Computed values

PBE0-D3(BJ)//ωB97M-V predicts that the gas-phase reaction IrCl3 + H2 → IrHCl2 + HCl (remark: not checked against measurements; oxidative addition wasn't searched) has an activation enthalpy at 298 K (one step, from separated reactants) of 22.0 kJ/mol.
r²SCAN+rVV10 predicts that t-HfO$_{2}$ (space group P42/nmc) co-doped with 6.25% Gd and 3.12% Si on cation sites plus 1.56% compensating V_O per O site (fully relaxed Hf$_{29}$Gd$_{2}$SiO$_{63}$ supercell, one special quasi-random structure) (remark: this method missed its lab check; the tetragonal cell is distorted, and is tetragonal only on average; the cell is held, and may deform if free; the atoms moved further after the cell was relaxed, which leaves some stress) has a mean static permittivity (at fixed strain) of 33.7, a lowest principal static permittivity (at fixed strain) of 22.3, a middle principal static permittivity (at fixed strain) of 34.0 and a highest principal static permittivity (at fixed strain) of 44.7.
PBEsol ΔSCF on r²SCAN geometries gives the O self-interstitial neighboring Ti on the Hf site in monoclinic HfO$_{2}$ (P2$_{1}$/c, No. 14) (charge +2, atom: Hf with 8 O at 2.06 to 2.70 Å, 2.7 Å from the defect) (remark: such values missed their lab check, which had only other elements; the frozen core may make Hf's shifts 10 to 20% too large) a core-level Hf 4f binding-energy shift (relative to the perfect crystal) of 0.39 eV.
r²SCAN+rVV10//rev-vdW-DF2 gives CCCC* → CCC* + C* on Si-terminated tetragonal WSi$_{2}$(112) (remark: not checked against measurements; the surface itself rearranges) a reaction energy (each species adsorbed separately) of 0.12 eV.
r2SCAN meta-GGA gives Sc at the Ir Σ11 (113) symmetric tilt GB with [1$\bar{1}$0] tilt axis (fcc) (one segregated atom for every 0.86 nm² of boundary) (remark: only its sign was checked against measurements) a Rice-Wang change in the work of separation per solute atom (negative if embrittling) (solute at its most stable site on either fracture surface) of -0.66 eV and a change in the work of separation per area (solute at its most stable site on either fracture surface) of -0.12 J/m².
scalar-relativistic Hartree-Fock predicts that the isolated neutral Ca–W diatomic system (lowest electronic state found, head-on collision, vs. center-of-mass energy) (remark: not checked against measurements; lacks spin-orbit coupling, which matters here) has a distance of closest approach (at 1 eV) of 2.526 Å, a distance of closest approach (at 3 eV) of 2.192 Å, a distance of closest approach (at 10 eV) of 1.740 Å, a distance of closest approach (at 30 eV) of 1.408 Å and a distance of closest approach (at 100 eV) of 1.095 Å.
r²SCAN+rVV10 gives the reaction SiH2* → SiH* + H* (decomposition of an adsorbed fragment; the group's H moves to a surface Ge atom that is bonded to its site) bridging neighbouring atoms of two dimers in one row (Ge and Ge) on otherwise clean Ge(001)-2×1, strained by −1.5% in its plane (2.48 nm² cell) a zero-point correction to the activation barrier of -0.09 eV and a zero-point correction to the reaction energy of -0.03 eV.
r2SCAN meta-GGA predicts that Al impurity at the coincidence-matched Rh(111)/Ta(110) (bcc) heterointerface (1 solute per 0.75 nm², 6:5 surface unit cell match, twist angle 19.5°, Ta strain -0.4% and -2.4%) (remark: not checked against measurements; an idealized interface, with no sites tried inside the Ta; the host has moments that may be an artifact; the conductor would break within itself first) has a free-surface segregation energy from a substitutional site in bulk Rh (negative if bound) (solute on the Rh fracture surface) of -0.24 eV.
ωB97M-V/SMD//B3LYP-D4 gives the aqueous etch step in which H2O cleaves the Si-Si bond of SiH$_{2}$(OH)-Si(GeH$_{3}$)$_{3}$ (cluster model of SiGe) (3 additional explicit water molecules, pure water, direct pathway without an adduct) (remark: this method missed its lab check) a gas-phase electronic part of the Gibbs energy barrier at 25 °C of 57.6 kJ/mol, a continuum solvation part of the Gibbs energy barrier at 25 °C of -25.5 kJ/mol, a zero-point part of the Gibbs energy barrier at 25 °C of 5.1 kJ/mol, a thermal enthalpy part of the Gibbs energy barrier at 25 °C of -4.7 kJ/mol and an entropic (-TΔS) part of the Gibbs energy barrier at 25 °C of 56.7 kJ/mol.
r²SCAN+rVV10 gives the reaction Si-C + H2S → Si-SH + H-C of one molecule with one Si-C bond in hydrogenated amorphous silicon carbonitride (SiCN:H) with 39% H (modelled as Si36N22C28H54) (at one 1.92 Å bond picked for a low transition state, with the attacked Si bonded to 2 N and 2 C, and the leaving C to 1 H and 3 Si at angles of 93°, 102° and 146° to the bond, in the product) (remark: the glass is a bond-switching model) a distance from the attacked Si to the leaving C of 3.03 Å, a distance from the attacked Si to the molecule's S of 2.20 Å, a distance from the molecule's S to the transferred H of 2.05 Å and a distance from the leaving C to the transferred H of 1.09 Å.
HSE06 hybrid DFT predicts that C on the Ga site in β-Ga$_{2}$O$_{3}$ (C2/m, No. 12) (tetrahedral Ga site, +1 charge state, off-center C) has a distance from C to O (the nearest O among the neighbors of C and of its starting site) of 1.29 Å, a stretching force constant between C and O (the nearest O among the neighbors of C and of its starting site) of 35.2 eV/Å², a distance from C to O (the 2nd to 3rd nearest O among the neighbors of C and of its starting site) of 1.30 Å, a stretching force constant between C and O (the 2nd to 3rd nearest O among the neighbors of C and of its starting site) of 29.1 eV/Å², a distance from C to O (the 4th nearest O among the neighbors of C and of its starting site) of 2.60 Å and a stretching force constant between C and O (the 4th nearest O among the neighbors of C and of its starting site) of -1.6 eV/Å².
BEEF-vdW on rescaled rev-vdW-DF2 geometries gives Ru(101̄1) with one Ru atom 2.3 Å below the surface replaced by Cl (remark: the same calculation in rev-vdW-DF2 missed its lab check on pure metals) a substitution energy (Cl taken from gaseous HCl minus ½ H2, Ru returned to solid Ru) of 4.68 eV and a segregation energy (from the like site 4.4 Å deep, negative if this site is favored) of 0.18 eV.